An O atom (bonded to 3 Ga; 2.88 Å from the defect) at interstitial H (charge +1; as a hydroxyl; nearest metals Ga at 2.3 Å, Ga at 2.5 Å, In at 2.5 Å, Ga at 2.6 Å and Ga at 3.0 Å) in a-InGaO (In:Ga = 1:5) was studied in r2SCAN meta-GGA (remark: not checked against measurements; a learned potential made the glass; without the cell's charged background, about 0.2 eV higher per unit of positive charge; with the core hole its sign may differ), where its initial-state O 1s binding-energy shift (relative to its element's mean in the defect-free film) equals 0.30 eV and its initial-state O 1s binding-energy shift (relative to the same atom without the defect) equals 0.03 eV.